Formula & Case & Theory & Remark & Solute segregation energy to the lowest-energy site from a substitutional site in bulk Mo (negative if bound) [eV] \\
\hline
bcc Mo symmetric tilt Σ9 (114)/[1$\bar{1}$0] GB with Pd solute & 1 solute atom per 0.84 nm² & PBEsol & the same calculation in r2SCAN missed its lab check & -1.04 \\